Simulation summary

* sphalerite ZnTe, (211) facet: r²SCAN+rVV10 surface energy γ 0.61 J m⁻²; vs lab value: ZnTe (F-43m): surface energy = 0.56 J/m² ((110) face, fracture energy, fracture experiments)